Be2TcN3 (P63/mmc) / r2SCAN / volume 8.2 Å³ per atom
MnZr3N4 (Pm-3m) / r2SCAN / density 6.79 g/cm³ / cohesive energy 6.56 eV/atom / states at Fermi level 0.161 per eV per atom